GeH4 in #19; HSE06; theoretical Eg (direct): 7.056 eV; median energy of optical excitations: 9.676 eV